Computed values

Cu (Fm-3m), B-Cl pair (interstitial B and Cl on Cu's site), 108-site supercell, 3.97 Å apart, sharing 1 host neighbour, B beside 6 Cu by RPBE on rescaled r2SCAN geometries (remark: not checked against measurements; the lone B has another site of nearly the same energy) → binding energy (positive if they attract) 0.024 eV